| Compound | Symmetry | System | Method | Hill shear modulus [GPa] | Modulus of elasticity (Hill average) [GPa] | c11 [GPa] | c12 [GPa] | c13 [GPa] | c33 [GPa] |
|---|---|---|---|---|---|---|---|---|---|
| CuPt-ordered GaP0.5As0.5 | R3m, No. 160 | at the lattice parameters of Al2PAs | GFN1-xTB (tight binding) | 37.92 | 100.0 | 151.0 | 67.27 | 58.60 | 158.0 |